DFT results

With ωB97M-V/SMD//B3LYP-D4, we obtain for Si–N bond cleavage by F⁻ in the silicon nitride cluster model SiF₃-NHSiH₃ in aqueous solution (1 further explicit water, etchant at 1 mol/L, an alternative to the lowest path found, associative path) (remark: this method missed its lab check; with so few waters the separated reactants lie too high, so the etchant seems too reactive; ωB97M-V's Si-N barriers are far below those from measured etch rates) a Δ‡G at 25 °C (greatest increase from the reactants or any preceding local minimum) of 86.0 kJ mol⁻¹.